Computed values

When orthorhombic B6IrRe2 (Cmcm, #63) is calculated with DFT (r2SCAN), the ΔEf is -0.4 eV atom⁻¹.

We ran r2SCAN+rVV10 on triclinic Ca4CoHf5O28TaTi5 (P1, #1) and found that its ΔEf is -3.5 eV atom⁻¹.

When tetragonal HgSiSr4 (I4mm, #107) is calculated with DFT (r2SCAN), the ΔEf is -0.3 eV atom⁻¹.

We ran DFT (r2SCAN) on half-Heusler yttrium palladium bismuthide (F-43m, #216) and found that its ΔEf is -1.1 eV atom⁻¹.